Fe4Cs4O7F2 (#150), transition: Néel
functional: r2SCAN fit to orders
Curie-Weiss temperature from energy mapping: -2025 K
magnon bandwidth from energy mapping: 209 meV
magnon velocity v_m by energy-mapping analysis: 57.2 km/s